Simulation summary

Compound & Space group & System & Theory & Adsorption energy of whole CH4 in r2SCAN [eV] \\
\hline
YZr2N3 & C2/m & (10-1) surface plane & r2SCAN & -0.14 \\
Y5Si3 & P63/mcm & (0001) surface & r2SCAN & -0.29 \\
Cu2InBS4 & I-4 & (110) surface & r2SCAN & -0.16 \\
PrCuAl2 & R-3m & (0001) surface plane & r2SCAN & -0.23 \\
AgZn2Al & Pmm2 & (101) surface plane & r2SCAN & -0.10 \\
YAg2Zn3 & P6/mmm & (0001) surface & r2SCAN & -0.09 \\
Ta5Ni & C2/m & (001) surface & r2SCAN & -0.16 \\
ordered In0.125Ga0.875As & F-43m & (110) surface plane & r2SCAN & -0.09 \\
LiYbSb & Pnma & (210) surface plane & r2SCAN & -0.22 \\
YCuAl2 & R-3m & (02-21) surface plane & r2SCAN & -0.33 \\
Sc5Ge3 & P63/mcm & (10-10) surface plane & r2SCAN & -0.24 \\
GaCr4Te8 & F-43m & (100) surface plane & r2SCAN & -0.06 \\
Sc3Cu4Ge4 & Immm & (121) surface plane & r2SCAN & -0.24 \\
LiLaSb & P63/mmc & (10-11) surface plane & r2SCAN & -0.13 \\
FePd7 & I4/mmm & (114) surface plane & r2SCAN & -0.11 \\
BaMg8Zn4 & I4/mmm & (101) surface plane & r2SCAN & -0.16 \\
SnSi23 & Pm-3n & (111) surface & r2SCAN & -0.07 \\
Y2Al & Pnma & (101) surface plane & r2SCAN & -0.26 \\
La3AuCl3 & I4132 & (100) surface & r2SCAN & -0.23 \\
Ho2AuZn16 & R3m & (0001) surface & r2SCAN & -0.21 \\
Cs2MnTe2 & Ibam & (010) surface plane & r2SCAN & -0.07 \\
Pt3Ge & I4/mcm & (101) surface plane & r2SCAN & -0.08 \\
Sc2AuZn16 & R3m & (0001) surface plane & r2SCAN & -0.11 \\
Cu3AsSeS3 & Cm & (010) surface plane & r2SCAN & -0.16 \\